Simulation summary

| formula | symmetry | system | method | remark | result |
|---|---|---|---|---|---|
| CoRh (10-10) surface | #164 | film thickness 9.0 Å | SOGGA | - | E_vac − E_F 4.7 eV |
| SnAgAu₄ | #12 | - | r²SCAN | - | volume 18 Å3/atom |
| InAgSiSe₄ | #82 | cadmium replacing silver, 20% Cd-doped | r²SCAN | - | cell length a 5.778 Å; unit-cell parameter c 11.03 Å; average bond length at the dopant site (4 nearest neighbors) 2.684 Å; volume change per atom 0.958 % |
| Ga₂Au₈Mg | #2 | neutral antisite gallium on the gold sublattice (site 4 of 4), 33 atoms/cell | r²SCAN | - | mean density of states in a window of roughly ±0.4 eV centred on E_F 0.262 states/eV per atom |
| NbTa₂Ge₂ (100) surface | #127 | film thickness 3.4 Å | PBEsol | - | computed band gap 0.0 eV |
| ordered Sr₁.₂₅Ca₀.₇₅Si | #6 | tin replacing silicon (site 4 of 4), substituted fraction x = 1/8 | HSE12+SOC | - | computed widest DOS gap near the Fermi level E_F 0.954 eV; computed occupied-unoccupied gap 0.954 eV |
| Al₃NiSc₃Si₂ | - | (10-10) slab, film thickness ~11 Å, plane indexed on the ordered lattice | LDA | - | E_vac − E_F 3.6 eV |
| GeSiC | #8 | - | r2SCAN+SOC | - | mean density of states in a window of roughly ±0.4 eV centred on E_F 0.096 states/eV per atom |
| InSc₄C₂S | #187 | zinc replacing indium, substituted fraction x = 1/4 | LDA | - | mean density of states in a window of roughly ±0.4 eV centred on E_F 0.413 states/eV per atom |
| Ni₅Ir₃Si₈ | #8 | neutral nickel-site vacancy (next to 2 Ir, 2 Ni and 6 Si), 32-atom supercell, referenced to the pure elements | PBEsol | - | formation energy 2.3 eV |
| Nb₇BaO₉ | #123 | selenium replacing oxygen (site 1 of 4), substituted fraction x = 1/18 | r²SCAN | - | cell length a 4.213 Å; unit-cell parameter c 13.04 Å; average bond length at the dopant site (2 nearest neighbors) 2.492 Å; volume change per atom 5.323 % |
| La₄GeBiTe₂ | #10 | molybdenum replacing bismuth, substituted fraction x = 1/4 | LDA | doubtful: it includes the strain energy of another functional's geometry | substitution energy 5.4 eV |
| ordered Ba₀.₇₅Sr₀.₂₅ | #187 | lutetium replacing barium (next to 12 Ba), substituted fraction x = 1/27 | r2SCAN+SOC | doubtful: it includes the strain energy of another functional's geometry | substitution energy 1.1 eV |
| Au₆Ca₂Sb (10-10) surface | #164 | film thickness 22.0 Å | HSE06 | - | E_vac − E_F 3.7 eV |
| RuRh2Co2Al5 | P2/m | - | PBEsol | - | mean density of states in a window of roughly ±0.4 eV centred on E_F 0.291 states/eV per atom; Ru₃Co₂Al₅–Rh₃Co₂Al₅ mixing energy (P2/m endmembers as reference) -21.59 meV per atom |
| MoPt2-type Pt₂W | - | iridium replacing platinum, substituted fraction x = 1/18 | LDA | - | mean density of states in a window of roughly ±0.4 eV centred on E_F 0.523 states/eV per atom |